With B3LYP, of the electrons alone, at long wavelengths, we obtain for Al1 C2 Li1 N4 (space group Pbcn) a birefringence magnitude of 0.516 and a n of 1.834.

With HSE06, we obtain for CuHg2AlS4 (space group I-4) a theoretical minimum direct band gap of 1.34 eV.

With HSE06, we obtain for Zn13Sb8As2 (space group C2) a theoretical minimum direct band gap of 0.54 eV.

Calculations on an As1 Cd2 Ga1 S2(010) slab (space group Pmn21) with r2SCAN+rVV10 yield a surface energy of 0.6 J/m^2.

With r2SCAN+rVV10, we obtain for Pr1 Te2 Tl1 (space group R-3m) a crystal density of 6.82 g/cm3 and a formation energy ΔEcp relative to the most competing phases of -25 meV/atom. When Pr1 Te2 Tl1 (R-3m) is measured, the density is 6.76 g/cm³ (α-NaFeO2 type, X-ray density).

Calculations on NaI (space group P63/mmc) with r2SCAN yield a compression modulus of 13 GPa. When NaI (NaCl structure, Fm-3m) is measured, the bulk modulus is 14.87 GPa (ultrasonic).

With HSE06, we obtain for In1 N1 S1 Zn1 (space group R3m) a theoretical band gap of 1.0 eV.

With PBEsol, we obtain for Cu2 Li1 Si1 (space group Fm-3m) a logarithmically averaged phonon energy ħω_log of 19.4 meV and an electron–phonon coupling constant times mean square phonon energy of 188 meV².

Calculations on Bi2 Ca1 O6 (space group P42/mnm) (temperature: 300, grain: 50) with r2SCAN yield a fractional four-phonon contribution to the inverse lifetime of heat-carrying phonons at 300 K from Boltzmann transport theory at the r2SCAN level of 11.7 %, a Λ50 at 300 K (phonon BTE, r2SCAN) of 53.1 nm and a r2SCAN lattice thermal conductivity for 50 nm grains normalized to the bulk value at 300 K of 51 %.

Calculations on Cd3 O8 Sb2 (space group C2/m) with HSE06 yield a theoretical band gap of 2.5 eV.

With r2SCAN+rVV10, we obtain for a Cs3 I2 Mg1 Na1 Se2(001) slab (space group I-4m2) a surface energy of 0.3 J/m^2.

With r2SCAN+rVV10, we obtain for Bi1 Se2 Ta1 (space group P-6m2) an E_f of -0.7 eV per atom.

With r2SCAN, we obtain for a Nb4 Ni28 Ta5(100) slab (space group P21/m) a surface energy of 2.5 J/m^2.

Calculations on Ni1 Os3 Sc2 (space group R-3m) with r2SCAN yield an E_f of -0.4 eV per atom.

With r2SCAN, we obtain for Al4As2S3 (space group Pca21) a rigidity modulus of 31 GPa and a Young's modulus E of 76 GPa.

With r2SCAN, we obtain for C2 Ta3 (space group R-3c) a V/N of 13 Å^3/atom.